{"compound": "NaCa2TcH6", "space_group": "Fm-3m", "method": "DFT (r2SCAN)", "volume [Å³/atom]": 10.8}
{"compound": "Rh3Sn4", "space_group": "C2/m", "method": "DFT (r2SCAN)", "elastic constant (C44) [GPa]": 47.0, "elastic constant (C55) [GPa]": 40.8, "elastic constant (C66) [GPa]": 60.0, "elastic constant (C15) [GPa]": -34.8, "elastic constant (C25) [GPa]": 1.0, "elastic constant (C35) [GPa]": -19.9}
{"compound": "V6AuSn", "space_group": "Pm-3", "method": "DFT (r2SCAN)", "electrons per atom (filled shells, Sn 5p)": 3.3, "band centre from the Fermi level (filled shells, Sn 5p) [eV]": -3.47}
{"compound": "LiPrO2", "space_group": "P21/c", "method": "DFT (r2SCAN)", "elastic constant (C11) [GPa]": 211, "elastic constant (C12) [GPa]": 89.1, "elastic constant (C13) [GPa]": 45.9, "elastic constant (C22) [GPa]": 260, "elastic constant (C23) [GPa]": 84.4, "elastic constant (C33) [GPa]": 153}
{"compound": "Dy3WO6(BO3)", "space_group": "P63", "method": "DFT (r2SCAN)", "hole mass (in the ab plane) [m_e]": 7.2, "hole mass (along c) [m_e]": 1.6}
{"compound": "Cs3KZn2Br8", "space_group": "P-3m1", "method": "r2SCAN+rVV10", "electron density of states mass [m_e]": 0.36, "effective density of conduction states at 300 K [per cm³]": 5.5e+18, "distance to the next conduction band [eV]": 0.87, "hole mass [m_e]": 7.3, "hole density of states mass [m_e]": 7.4, "effective density of valence states at 300 K [per cm³]": 5e+20}
{"compound": "TlCrGeS3", "space_group": "P21/m", "method": "DFT (r2SCAN)", "other spins edge below the valence band top [eV]": 0.17, "other spins edge above the conduction band bottom [eV]": 0.40}
{"compound": "Sr3Ca12Mg", "space_group": "P4/mmm", "method": "DFT (r2SCAN)", "states at the Fermi level per eV per atom of its element (Sr 4d)": 1.30, "states at the Fermi level per eV per atom of its element (Ca 3d)": 0.85}
{"compound": "tetragonal LiYbF4", "method": "DFT (r2SCAN)", "electrons per atom (filled shells, Yb 5d)": 0.9, "band centre from the valence band top (filled shells, Yb 5d) [eV]": -3.88, "electrons per atom (filled shells, Yb 4f)": 13, "band centre from the valence band top (filled shells, Yb 4f) [eV]": -1.05, "electrons per atom (filled shells, F 2p)": 5.6, "band centre from the valence band top (filled shells, F 2p) [eV]": -2.98}
{"compound": "HgTeI", "space_group": "C2/m", "method": "hybrid DFT (HSE06)", "computed least direct gap [eV]": 1.61, "computed band gap with spin-orbit coupling [eV]": 1.25, "computed least direct gap with spin-orbit coupling [eV]": 1.55}
{"compound": "CsKTlCl3", "space_group": "P21/m", "method": "r2SCAN+rVV10", "energy above hull [meV/atom]": 47, "cohesive energy [eV/atom]": 3.23, "density [g/cm³]": 3.89, "formation energy with spin-orbit coupling [eV/atom]": -1.873}
{"compound": "ordered Mg2Sn0.5Si0.5", "space_group": "R-3m", "method": "DFT (r2SCAN)", "electron mass (in the ab plane) [m_e]": 0.21, "electron mass (along c) [m_e]": 0.68, "observed": "Mg2Sn0.5Si0.5 (alloy, Fm-3m): electron mass 0.9 m_e (1.9e+20 carriers per cm³, density-of-states, from Sommerfeld coefficient, Sb-doped (y = 0.01), low-temperature heat capacity)"}
{"compound": "BaLa2PtO5", "space_group": "P4/mbm", "method": "GW (G0W0 from r2SCAN)", "computed band gap [eV]": 3.97}
{"compound": "Y4SbTeSe2", "space_group": "P2/m", "method": "r2SCAN+rVV10", "bulk modulus [GPa]": 75}
{"compound": "Rb3Cd2Br3Cl4", "space_group": "Immm", "method": "hybrid DFT (HSE06)", "computed band gap [eV]": 3.11}
{"compound": "LaAuZn2Al", "space_group": "Imm2", "method": "DFT (r2SCAN)", "resistivity times mean free path along worst axis [×10⁻¹⁶ Ω m²]": 20.2}
{"compound": "Na2TlNpS4", "space_group": "P2/m", "method": "DFT (r2SCAN)", "electron density of states mass [m_e]": 3.5, "effective density of conduction states at 300 K [per cm³]": 1.7e+20, "distance to the next conduction band of its spin [eV]": 0.03, "hole mass [m_e]": 1.1, "hole density of states mass [m_e]": 1.5, "effective density of valence states at 300 K [per cm³]": 4.5e+19}
{"compound": "La4GaSe3", "space_group": "Pm-3m", "method": "r2SCAN+rVV10", "reflectance (450 nm) [%]": 26, "reflectance (550 nm) [%]": 33, "reflectance (633 nm) [%]": 39, "reflectance (650 nm) [%]": 39}
{"compound": "Sc3Ir5Si2", "space_group": "P4/mbm", "method": "DFT (r2SCAN)", "interband ε2 (0.5 eV)": 41, "interband ε2 (0.75 eV)": 16, "interband ε2 (1 eV)": 11, "interband ε2 (1.25 eV)": 9.9, "interband ε2 (1.5 eV)": 16, "interband ε2 (2 eV)": 15}
{"compound": "La2Rh3ZnSb4", "space_group": "P-4m2", "method": "DFT (r2SCAN)", "colour CIELAB (L*)": 73, "colour CIELAB (a*)": 0.00, "colour CIELAB (b*)": 0.00, "colour CIELAB (C*)": 0.00}
{"compound": "Ag4MgPd3O8", "space_group": "C2/m", "method": "DFT (r2SCAN)", "volume [Å³/atom]": 13.0}
{"compound": "C9H13NOS2", "space_group": "P21/m", "method": "r2SCAN+rVV10", "formation energy [eV/atom]": -0.17}
{"compound": "C20H34N2NiO4P2S4", "space_group": "P-1", "method": "r2SCAN+rVV10", "computed band gap [eV]": 2.07}
{"compound": "Ca2MgAuN", "space_group": "P4/mmm", "method": "DFT (r2SCAN)", "wavelength (dip in reflectance) [nm]": 610, "reflectance (dip in reflectance) [%]": 17}
{"compound": "C16H16O4S", "space_group": "P-1", "method": "r2SCAN+rVV10", "electron effective mass [m_e]": 29.00}
{"compound": "Hf(HPO3)2", "space_group": "P-3m1", "method": "r2SCAN+rVV10", "hole mass (in the ab plane) [m_e]": 1.4, "hole mass (along c) [m_e]": 9.9}
{"compound": "Pt3Bi4", "space_group": "C2/m", "method": "DFT (r2SCAN)", "unscreened plasma energy of free electrons [eV]": 4.91, "least unscreened plasma energy over polarisations [eV]": 3.85, "lowest plasmon [eV]": 14.32, "plasmonic quality −ε1/ε2 at 633 nm": 0.59, "sunlight absorbed by an opaque piece [%]": 32, "daylight through a 10 nm film [%]": 22}
{"compound": "Y4Sb2PTe", "space_group": "P2/m", "method": "r2SCAN+rVV10", "volume [Å³/atom]": 27.6}
{"compound": "YbCd3O4", "space_group": "Cmmm", "method": "DFT (r2SCAN)", "sizes of spin moments (with spin-orbit coupling, Yb) [μB]": 0.31, "net spin moment (with spin-orbit coupling) [μB per formula unit]": 0.32}
{"compound": "La2SiN3", "space_group": "Cmce", "method": "DFT (r2SCAN)", "unscreened plasma energy of free electrons [eV]": 3.23, "least unscreened plasma energy over polarisations [eV]": 2.68, "lowest plasmon [eV]": 1.47, "width of clear window above plasmon [eV]": 0.26, "sunlight absorbed by an opaque piece [%]": 66, "daylight through a 10 nm film [%]": 84}
{"compound": "Ba4CuZn", "space_group": "P4/mmm", "method": "r2SCAN+rVV10", "resistivity times mean free path along worst axis [×10⁻¹⁶ Ω m²]": 42.0, "spin polarisation of current [%]": 4}
{"compound": "ScAu3Zn2", "space_group": "P-3m1", "method": "DFT (r2SCAN)", "field gradient Vzz (Sc) [×10²¹ V/m²]": -0.54, "field gradient's asymmetry (Sc)": 0.00, "quadrupole coupling size (Sc) [MHz]": 2.86, "highest NQR line (Sc) [MHz]": 0.613}